Simulation summary

With PBEsol with the coupling to phonons, we obtain for CaTi4N5 in R-3m, No. 166 a Sommerfeld constant γ of 12.81 mJ/(mol K²).

Calculations on Ba3SrSn3Si in Amm2 with PBEsol with the coupling to phonons yield a Sommerfeld constant γ of 8.74 mJ/(mol K²).

Calculations on Rh3PtP2 in P-4m2 with PBEsol with the coupling to phonons yield a Sommerfeld constant γ of 3.46 mJ/(mol K²).

Calculations on Nb2GeH2 in I4/mmm, No. 139 with PBEsol with the coupling to phonons yield a Sommerfeld constant γ of 10.85 mJ/(mol K²).